Calculated properties

When Co1 Ge2 Ni3 Si2 in Amm2 is calculated with DFT-r2SCAN, the energy of formation is -0.2 eV per atom.